Calculated properties

Task: estimate the r²SCAN result for an O atom (bonded to 2 In and 1 Zn at 1.92 to 2.12 Å) in amorphous InGaZnO4 (cooled at 270 K/ps) (defect-free, quenched sample 6) (remark: such values missed their lab check; a learned potential made the glass).
Answer: ¹⁷O QCC (C_Q) 3.11 MHz and EFG asymmetry parameter η 0.78